DFT results

PBEsol+D3 run on Ga2AlP2Sb [I-4m2] finished: computed band gap = 0.5 eV
DFT-HSE06 run on CaMgPd2O6 [Amm2, orthorhombic] finished: computed band gap = 2.7 eV
HISS run on Cd3Sn2Se2Te3 [R3m] finished: computed band gap = 0.0 eV
LC-ωPBE run on ZrTi2Ni3Si3 [P3m1, trigonal], ε_biax = +3% in the (0001) plane finished: computed band gap = 4.6 eV
DSH run on rhombohedral potassium niobate, ε_[1-100] = +0.5%, uniaxial (remark: doubtful: the cells may differ in a second way, such as a distortion that only some of them made, so their differences needn't come from the stated change) finished: computed band gap = 4.6 eV
DFT-r2SCAN run on La4CuIn3 [Pmm2], +1% uniaxial strain along [010], other dimensions held finished: computed band gap = 0.0 eV
DFT-HSE06 run on CaMgSn2O6 [R3, rhombohedral] finished: computed band gap = 4.5 eV
WC run on Cs3AgBr4 [Pm-3m, cubic] finished: computed band gap = 1.4 eV
WC run on Li2SrI4 [C2/m, monoclinic] finished: computed band gap = 3.9 eV
DFT-PBEsol run on TiAuZn2 [F-43m, cubic] finished: computed band gap = 0.0 eV
DFT-HSE06 run on Li2AgSbS4 [I-42m, tetragonal], keeping the Li2AgAsS4 lattice finished: computed band gap = 2.7 eV
DFT (LDA) run on sphalerite-type cadmium telluride, +1% [111] uniaxial strain, lateral dimensions fixed finished: computed band gap = 0.4 eV; vs experiment: unstrained CdTe (cubic, F-43m): band gap = 1.44 eV (direct)